Q: What does r²SCAN give for Gd3ScO in Pm-3m?
A: The CIELAB lightness L* is 78, the CIE a* is 1, the CIELAB b* is 4 and the C* (CIELAB color) is 4.

Q: What does r²SCAN give for monoclinic IrNi in C2/m?
A: The CIELAB lightness L* is 89, the CIE a* is 0.00, the CIELAB b* is 4 and the C* (CIELAB color) is 4.

Task: estimate the r²SCAN result for tetragonal SnInRh2 in P4/mmm.
Answer: CIELAB lightness L* 76, CIE a* -2, CIELAB b* 2 and C* (CIELAB color) 3

Task: estimate the r²SCAN result for orthorhombic Sc3YAs4 in Cmmm.
Answer: CIELAB lightness L* 70, CIE a* 1, CIELAB b* 1 and C* (CIELAB color) 1